compound, theory, remark, "log10 of the site-normalized forward rate constant in s⁻¹ at unit coverages, 200 °C", "log10 of the site-normalized forward rate constant in s⁻¹ at unit coverages, 300 °C", "log10 of the site-normalized forward rate constant in s⁻¹ at unit coverages, 400 °C", log10 of the reverse reaction rate per site in s⁻¹ at unit coverages and 300 °C
reaction Mo(PhMe)2* + O* → Mo(PhMe)* + cyclo[C(CH3)(O)CHCHCHCHCH]* on Mo(110), harmonic transition-state theory on RPBE//rev-vdW-DF2, "the path may rise further; only an estimate, as no saddle converged", 1.1, 2.9, 4.2, -0.1